DFT results

When Ba2NbMoO6 in R-3m is calculated with HSE06, the V/N is 13.7 Å³ per atom.